Simulation summary

formula, symmetry, system, method, remark, result
Ba2Bi2O5, P21/c, -, SCAN, -, ΔEf -2.09 eV/atom
rhombohedral ordered Hg0.4Zn0.6S0.4Te0.6, #160, under uniaxial strain of +1.5% in the [1-100] direction, N12, -, strain energy Es 0.577 meV/atom; stress along the uniaxial loading direction (positive for tension) 0.616 GPa
trigonal Cs6OSe2, #164, under 1 GPa pressure, PET-OMAD-S (machine-learned potential), -, volume per atom 34.5 Å³/atom
rhombohedral PbNiC2O6, #166, under 5 GPa pressure, HSE06 hybrid DFT, -, orientationally averaged effective hole mass (harmonic average) 1.556 m_0; maximum local spin moment 1.766 μ_B
cubic Ti3W5, #229, -, HSE03+SOC, -, calculated E_gap 0.00 eV
monoclinic C28H16N2, #15, -, r2SCAN+D3(BJ), doubtful, conduction-band effective mass 4.12 m_0
tetragonal Ni5Pd, #123, ferromagnetic, GGA-PBEsol, -, volume per atom 11.2 Å³/atom
monoclinic C2H3AuClN, #11, under 2 GPa pressure, r2SCAN+D3(BJ), -, calculated smallest valence-to-conduction band gap at the same k-point 3.525 eV